GGA-PBEsol run on single pseudomorphic atomic layer of Ni on Cu(100) (remark: the added element's arrangement is assumed) finished: first moment of the d-projected DOS of top-layer Ni, relative to the Fermi level = -1.08 eV